Simulation summary

AM05 run on CaAu2GaAl (I-4m2, No. 119), (100) face, 6.2 Å slab (remark: doubtful: it includes the strain energy of another functional's geometry) finished: surface energy per unit area = 1.1 J m⁻²